{"compound": "aqueous [FeCl₄]²⁻ ion", "system": "tetrahedral, quintet", "method": "B3LYP-D4/C-PCM with no outer waters", "d(Fe–Cl) [Å]": 2.358}